Computed values

An O atom (neighbours Ga at 1.83 Å (which has 4 O), Zn at 1.91 Å (4 O), In at 2.08 Å (5 O)) in amorphous In-Ga-Zn oxide (In:Ga:Zn = 2:1:3) (defect-free, quenched sample 3) was studied in HSE06 ΔSCF on r2SCAN geometries (remark: not checked against measurements; a learned potential made the glass), where its oxygen 1s core-level binding energy minus its mean value in the film without defects equals -0.01 eV.
An O atom (neighbours Zn at 1.91 Å (which has 4 O), In at 2.07 Å (5 O), In at 2.15 Å (4 O); 3.46 Å from the defect) at an O vacancy (charge 0; the missing O was bonded to 3 In and 1 Zn; nearest metals In at 1.9 Å, In at 2.2 Å, Zn at 2.5 Å, In at 2.6 Å and Ga at 3.2 Å) in amorphous 4:1:1 indium-gallium-zinc oxide was studied in LAK ΔSCF on r2SCAN geometries (remark: not checked against measurements; a learned potential made the glass), where its oxygen 1s core-level binding energy minus its mean value in the film without defects equals -0.72 eV.
The Sn_Hf-Sn_Hf complex in monoclinic HfO2 (P2_1/c, monoclinic) (charge -2, atom: O with 2 Sn at 1.98 to 2.17 Å and 1 Hf at 2.06 Å, 2.0 Å from the defect) was studied in HSE06 ΔSCF on r2SCAN geometries (remark: such values missed their lab check), where its O 1s binding energy shift with respect to the corresponding site in the pristine bulk equals -0.61 eV and its O 1s XPS chemical shift vs. the mean of all oxygen sites in the defect-free crystal equals -0.87 eV.
An O atom (neighbours Zn at 2.02 Å (which has 4 O), In at 2.15 Å (6 O), Zn at 2.16 Å (4 O), In at 2.26 Å (6 O); 3.03 Å from the defect) at interstitial H (charge -1; as H on metal; nearest metals Zn at 1.6 Å, Zn at 2.2 Å, Zn at 2.7 Å, In at 2.8 Å and Zn at 3.0 Å) in In-Zn-O in the amorphous phase (In:Zn at. ratio 2:1) was studied in HSE06 ΔSCF on r2SCAN geometries (remark: not checked against measurements; a learned potential made the glass; usually not the lowest form at this charge; includes a lasting rearrangement of the glass; without the cell's charged background, about 0.2 eV higher per unit of positive charge), where its oxygen 1s core-level binding energy minus its mean value in the film without defects equals -0.27 eV.